DFT results

RbLi₂YF₆ (P2₁) / r2SCAN meta-GGA / bulk modulus 54 GPa